1. ordered PtGe$_{0.5}$Si$_{0.5}$ [Pmc2$_1$, no. 26], (001)-plane biaxial strain: -1%: DFT (PBEsol) mean density of states in a window of roughly ±0.2 eV centred on E$_F$ 0.235 states/eV per atom, strain energy 2.704 meV per atom, mean biaxial stress (tension positive) -2.551 GPa